CsBi₂F₇ (Cmmm), at 5 GPa / r²SCAN / lowest ω_opt(Γ) (< 0 if imaginary): -115.3 cm-1 / average high-frequency dielectric constant: 2.816 / orientationally averaged refractive index in the long-wavelength limit: 1.678